Calculated properties

## R-3m RbHoO2(10-14) on a R-3m BaTiF6(10-10) substrate
r2SCAN+rVV10 results
interface separation energy: 0.60 J m-2
shortest interfacial contact distance: 2.38 Å
interface dipole: -0.68 eV

## ScPd on an AlGaN2(10-10) substrate
DFT-r2SCAN results
interfacial energy: -1.13 J m-2

## I4/m Ta4N5(100) on Pnma MoO3(100)
r2SCAN+rVV10 with HSE06 band edges results
remark: this method failed a lab check: a barrier's change between two metals on one substrate
n-type Schottky barrier height: 0.22 eV
p-type Schottky barrier height: 2.98 eV

## Fd-3m HfW2(110) on Ima2 Ca2Ga2O5(010)
r2SCAN+rVV10 results
remark: this method failed a lab check: work of separation
interface separation energy: 3.37 J m-2

## P63/mmc Ru(0001) on a P63/mcm Ti5Si3(0001) substrate
r2SCAN+rVV10 results
interface separation energy: 5.26 J m-2
shortest interfacial contact distance: 2.41 Å
Φ(Ru) − Φ(Ti5Si3): 0.55 eV

## Fdd2 Sr3As4(110)/P4/nmm AcOCl(001) heterostructure
r2SCAN+rVV10 with HSE06 band edges results
valence-band offset (Sr3As4 minus AcOCl): 3.23 eV
conduction-band offset (Sr3As4 minus AcOCl): -1.33 eV

## Pnma LaYO3(100) on a Fm-3m Au(110) substrate
r2SCAN+rVV10 results
remark: this method missed its lab check
high-frequency relative permittivity ε_∞ of the film normal to the interface: 4.32

## Bi on Si(111)
r2SCAN with HSE06 band edges results
n-type Schottky barrier height: 0.63 eV
p-type Schottky barrier height: 0.49 eV

## R-3m PtCoO2(01-12) on a P-6m2 NbN(10-10) substrate
r2SCAN+rVV10 results
interface separation energy: 2.57 J m-2
shortest interfacial contact distance: 1.98 Å
Φ(PtCoO2) − Φ(NbN): -0.42 eV

## I41md NbAs(101) on a P-62m SrP(10-10) substrate
r2SCAN+rVV10 results
remark: this method failed a lab check: work of separation
interface separation energy: 1.69 J m-2

## F-43m SiGe(110)/Pnma GeSe(001) heterostructure
r2SCAN+rVV10 with HSE06 band edges results
valence-band offset (SiGe minus GeSe): 0.28 eV
conduction-band offset (SiGe minus GeSe): -0.04 eV

## P-31m Ta2N(0001) on a P63/mmc GaS(0001) substrate
r2SCAN+rVV10 results
shortest interfacial contact distance: 2.38 Å
interface dipole: -0.39 eV

## Pnma YScO3(001)/P-4m2 AlInAs2(100) [zincblende (110)] heterostructure
r2SCAN+rVV10 with HSE06 band edges results
valence-band offset (YScO3 minus AlInAs2): -3.39 eV
conduction-band offset (YScO3 minus AlInAs2): 1.52 eV

## P4/nmm BiOI(001) on F-43m GaP(110)
r2SCAN+rVV10 with HSE06 band edges results
valence-band offset (BiOI minus GaP): -1.16 eV

## C2/m Y2Si2O7(010) on a Fm-3m ZrO2(111) substrate
r2SCAN+rVV10 results
interface separation energy: 1.03 J m-2
shortest interfacial contact distance: 2.11 Å
interface dipole: -1.01 eV

## Zr(0001) on C-ended W2C(110) (ζ-Fe2N structure)
r2SCAN+rVV10 results
metal–substrate distance: 1.73 Å

## Nb3Ge on a c-BN(001) substrate
r2SCAN with HSE06 band edges results
remark: this method failed its lab check
n-type Schottky barrier height: 3.43 eV
p-type Schottky barrier height: 2.35 eV

## P63/mcm Zr5Al3C(10-10) on Pm-3m Ca3SnO(110)
r2SCAN+rVV10 with HSE06 band edges results
remark: this method failed a lab check: a barrier's change between two metals on one substrate
n-type Schottky barrier height: 0.34 eV
p-type Schottky barrier height: -0.09 eV

## Pm-3m ZrRu(110) on a Pbcn CaNb2O6(100) substrate
r2SCAN+rVV10 results
remark: this method failed a lab check: work of separation
interface separation energy: 0.99 J m-2

## NiSb on CdSe(000-1)
DFT-r2SCAN results
interfacial energy: 0.72 J m-2

## Ca on a H-terminated diamond(111) substrate
DFT-r2SCAN results
interfacial energy: -0.46 J m-2

## Ti3In on amorphous HfO2
DFT-r2SCAN results
remark: a learned potential made the glass
metal work function after separation from the dielectric: 3.527 eV
unrelaxed work of separation: 2.952 J m-2

## monolayer WSe2 on Hf(10-10)
r2SCAN+rVV10 with HSE06 band edges results
remark: this method failed a lab check: a barrier's change between two contacts, against spectra
n-type Schottky barrier height: 0.706 eV
p-type Schottky barrier height: 1.043 eV

## BL YCl3
r2SCAN+rVV10 results
remark: this method failed a lab check: normal stiffness
normal traction–separation stiffness: 33.4 GPa/nm